Computed values

We ran hybrid DFT (HSE06) on hexagonal ZnNb₂B₆ [No. 191] and found that its calculated band gap is 0.00 eV.
When tetragonal YCuAl₅ [No. 123] is calculated with r²SCAN+rVV10, the calculated band gap is 0.00 eV.
When trigonal CaMg₅Bi₄ [No. 164] is calculated with hybrid DFT (HSE06), the calculated band gap is 0.50 eV.
When cubic TiTaCr₄ [No. 216] (+1% biaxial strain in the (110) plane) is calculated with hybrid DFT (HSE06), the calculated band gap is 0.00 eV.
When HfSiC2 [Pmc21] (-2.4% biaxial strain in the (001) plane) is calculated with hybrid DFT (HSE06), the calculated band gap is 0.96 eV.
We ran PBEsol+DMFT on ScMn2Si2 [I4/mmm] (on the lattice of ErMn2Si2) and found that its calculated band gap is 0.00 eV.
We ran PBEsol+DMFT on Nb2AlSb3 [P-4m2] and found that its calculated band gap is 0.00 eV.
When LaY5Mo2O12 [P1] is calculated with HISS, the calculated band gap is 3.78 eV.